First-principles data

According to PBEsol, ZrGeO4 [Cmmm] (+0.8% biaxial strain in the (010) plane) has an E(ε) − E(0) of 2.671 meV/atom and an average in-plane normal stress (+ tensile, − compressive) of 5.059 GPa. At the r²SCAN level, rhombohedral Cd$_2$MgO$_6$W [#146] (strained +3% in shear between [0001] and [11$\bar{2}$0]) shows an E(ε) − E(0) of 2.285 meV/atom and a shear stress component of 2.106 GPa. According to GFN1-xTB (tight binding), trigonal Al$_2$As$_2$InP [#156] (-1% [0001] uniaxial strain) has an E(ε) − E(0) of 0.662 meV/atom and a σ (uniaxial, tension positive) of -0.878 GPa. According to PET-OMat-S (machine-learned potential), hexagonal As$_2$AuBa$_2$Li [#187] (-2% (10$\bar{1}$0) biaxial strain) has an E(ε) − E(0) of 6.532 meV/atom and an average in-plane normal stress (+ tensile, − compressive) of -1.933 GPa. According to LDA, tetragonal AlAs$_2$Ga$_2$P [#119] (under uniaxial strain of +3% in the [100] direction, other dimensions fixed) has an E(ε) − E(0) of 8.622 meV/atom and a σ (uniaxial, tension positive) of 4.190 GPa. At the PBEsol level, hexagonal Al$_4$C$_4$Si (+0.75% (0001) biaxial strain) shows an E(ε) − E(0) of 1.810 meV/atom and an average in-plane normal stress (+ tensile, − compressive) of 3.395 GPa. According to vdW-DF2, rhombohedral Ba$_2$FN [#166] (+2.4% (0001) biaxial strain) has an E(ε) − E(0) of 7.432 meV/atom and an average in-plane normal stress (+ tensile, − compressive) of 2.107 GPa. According to r²SCAN, monoclinic BIn$_2$NP$_2$ [#8] (-0.75% [001] uniaxial strain) has an E(ε) − E(0) of 0.357 meV/atom and a σ (uniaxial, tension positive) of -0.919 GPa. At the r2SCAN+D4 level, Mg2SiO4 [Fd-3m] (+2% biaxial strain in the (110) plane) shows an E(ε) − E(0) of 9.421 meV/atom and an average in-plane normal stress (+ tensile, − compressive) of 7.901 GPa. According to r2SCAN+D3(BJ), Ir4P4Te3S [R3] (+1.5% biaxial strain in the (0001) plane) has an E(ε) − E(0) of 7.379 meV/atom and an average in-plane normal stress (+ tensile, − compressive) of 4.372 GPa. At the LDA level, tetradymite (Bi2Te2S) [R-3m] (-3% uniaxial strain along [11-20]) shows an E(ε) − E(0) of 5.365 meV/atom and a σ (uniaxial, tension positive) of -1.937 GPa. At the r²SCAN level, tetragonal AuC$_2$Rb [#123] (-3% [001] uniaxial strain) shows an E(ε) − E(0) of 32.00 meV/atom and a σ (uniaxial, tension positive) of -13.78 GPa. According to LDA, gamma-InSe (strained +2.25% in shear between [1$\bar{1}$00] and [11$\bar{2}$0]) has an E(ε) − E(0) of 1.045 meV/atom and a shear stress component of 0.529 GPa. According to MACE-MPA-0 (machine-learned potential), monoclinic Cd$_2$Hg$_2$Mg$_2$S$_5$Te [#5] (under uniaxial strain of +3% in the [010] direction, other dimensions fixed) has an E(ε) − E(0) of 3.921 meV/atom and a σ (uniaxial, tension positive) of 1.524 GPa. At the r²SCAN level, hexagonal Be$_3$N$_2$ [#194] (+1.2% (0001) biaxial strain) shows an E(ε) − E(0) of 3.558 meV/atom and an average in-plane normal stress (+ tensile, − compressive) of 6.835 GPa. At the r²SCAN level, hexagonal perovskite Ba$_5$O$_{15}$Ta$_4$ (+1% (0001) biaxial strain) shows an E(ε) − E(0) of 2.506 meV/atom and an average in-plane normal stress (+ tensile, − compressive) of 2.731 GPa.